Computed values

Al3CoO6 [#148] by DFT-r2SCAN => formation energy per atom -2.79 eV per atom
YCu2O4 [C2/c] by DFT-HSE06 => formation energy per atom -1.73 eV per atom
Hf4S8Zn [#216] by DFT-r2SCAN => formation energy per atom -1.66 eV per atom
ILaMn3O24Se7 [#1] by DFT-HSE06 => formation energy per atom -1.08 eV per atom
AlIrO8V2 [#12] by r²SCAN+U => formation energy per atom -2.23 eV per atom
CuNa2Se4V [#5] by r²SCAN+rVV10 => formation energy per atom -0.88 eV per atom
Co2Nb3NiSi3 [#62] by DFT-r2SCAN => formation energy per atom -0.71 eV per atom
BaO12RaSi3Ti2 [#198] by DFT-r2SCAN => formation energy per atom -3.23 eV per atom
FeNbO4 [I41md] by DFT-HSE06 => formation energy per atom -2.31 eV per atom
Ca5Sb3 [#193] by DFT-r2SCAN => formation energy per atom -1.18 eV per atom
cupric chromate [#63] by r²SCAN+U => formation energy per atom -1.36 eV per atom
Ca2Bi2O7 [C2/c] by DFT-r2SCAN => formation energy per atom -1.86 eV per atom
AgSbO3 [Pmma] by DFT-r2SCAN => formation energy per atom -1.11 eV per atom
FLi2NaS [#140] by r²SCAN+rVV10 => formation energy per atom -2.01 eV per atom
LiNiO6Si2 pyroxene [#14] by r²SCAN+U => formation energy per atom -2.43 eV per atom
CaCs2H5Na [#107] by r²SCAN+rVV10 => formation energy per atom -0.35 eV per atom